According to PBEsol+D3, Cu4S3O in I-42m (at 5 GPa) has a density of states within about 0.2 eV of the Fermi energy of 0.412 states/eV per atom.
According to GFN1-xTB (tight binding), ordered AlP₀.₈As₀.₂ in Imm2 has a volume per atom of 21.5 Å3/atom.
At the r2SCAN level, Ga₂InBP₄ in Pm shows a volume per atom of 19.2 Å3/atom.
At the HSE06 level, PbZn₂AuCa in I4mm shows a volume per atom of 22.7 Å3/atom.